Calculated properties

ωB97X-D3(BJ) predicts that the gas-phase oxidative addition Rh(MeCp) + CH3CH2I → Rh(C2H5)(MeCp)I has a Hirshfeld charge on the Rh in the first reactant of 0.23 e, a C-I distance (reacting bond in the second reactant) of 2.13 Å, a C-I Mayer bond order (reacting bond in the second reactant) of 1.03 and a Hirshfeld charge on the C at the reaction site in the second reactant of -0.08 e.
r2SCAN gives a Zn atom (bonded to 4 O at 1.95 to 2.08 Å) (the higher in coupling of 2 such) in amorphous Ga-Zn oxide (Ga:Zn = 1:5) (defect-free, quenched sample 5) (remark: such values missed their lab check; a learned potential made the glass) a quadrupole coupling C_Q of ⁶⁷Zn of 19.3 MHz and a field-gradient asymmetry η of 0.72.
r2SCAN+rVV10 gives the etch step (*Si)GeCl3 + *Si-Cl → *Si-*Si + GeCl4(g), where the two that stay were already bonded before the step (GeCl4 leaving, with a neighbour's Cl; once the site has reacted with 2 HCl) on Cl-terminated Si0.5Ge0.5(100)-(2×1) with one Cl per dimer atom (at the germanium atom originally bound to chlorine at 2.15, 2.15 and 2.15 Å and to silicon at 2.43 Å, with the 2.43 Å bond being cleaved, 1.22 nm² slab model) (remark: includes the strain of a crowded layer; its k-points omit Γ, so the gap may be too wide; may include the relief of strain in an etched pit; one random arrangement of the alloy) a highest occupied level of the slab (after the step, with any gaseous product gone, relative to vacuum) of -6.25 eV and a lowest unoccupied level of the slab (after the step, with any gaseous product gone, relative to vacuum) of -5.12 eV.
PBEsol on r2SCAN geometries predicts that Co(Ag) in Ag (Fm-3m, cubic) (remark: not checked against measurements) has a solution energy (against bulk Co) of 1.51 eV.